Calculated properties

Calculations on hole transport in NaKGeO3 (Pna21) with r²SCAN+SOC (remark: The holes are so heavy that they may hop rather than move in bands, which the calculation assumes) yield a 600 K Seebeck coefficient when doped to 1e+18 carriers per cubic centimeter of 816 μV K⁻¹, a 600 K Seebeck coefficient when doped to 1e+19 carriers per cubic centimeter of 618 μV K⁻¹, a 600 K Seebeck coefficient when doped to 1e+20 carriers per cubic centimeter of 419 μV K⁻¹ and a 600 K Seebeck coefficient when doped to 1e+21 carriers per cubic centimeter of 219 μV K⁻¹.

Calculations on stannite-type SnZnAg2S4 with DFT (r2SCAN) (remark: without LO-TO splitting) yield an ω_max(Γ) of 338 cm⁻¹.

Calculations on BiO4N (Aem2) with r²SCAN and r²SCAN+rVV10 (remark: signs depend on the cell's orientation) yield an ionic Pockels coefficient r42 of 11.7 pm/V, an ionic Pockels coefficient r33 of 11.1 pm/V, an ionic Pockels coefficient r23 of 7.44 pm/V, an ionic Pockels coefficient r13 of -1.84 pm/V and an ionic Pockels coefficient r51 of 0.59 pm/V.

Calculations on NaGe2N3 (Cmc21) (at 300 K) with DFT (r2SCAN) yield a median phonon mean free path for heat conduction of 170 nm, a κ-weighted median phonon speed of 3.8 km/s and a τ_median of heat-conducting phonons of 40 ps.